[r2SCAN] Ba-Sr-La-Ca compound Ba₂SrLa₃Ca₆ in I4mm, under biaxial strain of -1.5% in the (110) plane: relative change in the (110) interplanar spacing = 1.649 %
[HSE06] Al4 N1 P2 Sb1 in P-4m2, under biaxial strain of +0.8% in the (110) plane: relative change in the (110) interplanar spacing = -0.645 %
[r2SCAN] rutile stannic oxide in P4₂/mnm, under biaxial strain of +2.4% in the (110) plane: relative change in the (110) interplanar spacing = -0.890 %
[r2SCAN] Mg-La-Zn compound Mg₂LaZn₂ in I4/mmm, under biaxial strain of -1% in the (110) plane: relative change in the (110) interplanar spacing = 0.782 %